DFT results

layer-ordered wurtzite AlN with dopants filling adjoining basal planes in succession (Mg on 25% and Hf on 25% of all cation sites), stress-free, Al24Mg12Hf12N48 cell | r2SCAN+rVV10 (remark: the same calculation in HSE06 missed its lab check) | computed bandgap energy (counting any defect levels): 2.31 eV
(Nd, Al) co-substituted perovskite CaTiO3 (1 Nd on Ca sites and 1 Al on Ti sites per 8 formula units), one quasi-random cell, stress-free, space group P1 | HSE06 on r2SCAN+rVV10 geometries (remark: not checked against measurements; 4f levels left out) | computed bandgap energy: 3.92 eV
wurtzite GaN with Be on 4.17% of the cation sites and Ge on 4.17% of the cation sites, stress-free, one quasi-random Ga44Be2Ge2N48 cell, uniform polarization reversal through the layered hexagonal structure | HSE06 on r2SCAN+rVV10 geometries | computed bandgap energy (at the transition state): 2.72 eV
Mg+Ta co-substituted HfO2 with the tetragonal P42/nmc structure (cation-site fractions: 3.12% Mg, 6.25% Ta), stress-free, one quasi-random Hf29Ta2MgO64 cell | PBEsol (remark: not checked against measurements) | computed bandgap energy (counting any defect levels): 3.90 eV